Computed values

Crystal, Symmetry, Method, Spontaneous polarization [μC/cm²]
AgHg2BS4, #31, "r²SCAN, at 0 K, by one route", 68.2
YBiO3, #161, "r²SCAN, at 0 K, by one route", 113.3